Crystal & Symmetry & Theory & Computed band gap [eV] & expt. \\
\hline
M-niobium pentoxide & #139 & hybrid DFT (HSE06) & 2.85 & Nb2O5 (phase not stated): band gap 3.48 eV \\